First-principles data

- Cr7Zr6 in R-3m: GGA-PBEsol average formation energy E_f for a vacancy set 2.86 eV
- Al3Co7 in C2/m: r²SCAN average formation energy E_f for a vacancy set 1.24 eV
- Ba9In4 in I4/m: r²SCAN average formation energy E_f for a vacancy set 0.81 eV
- PtCuAl4 in P4/mmm: r²SCAN average formation energy E_f for a vacancy set 1.96 eV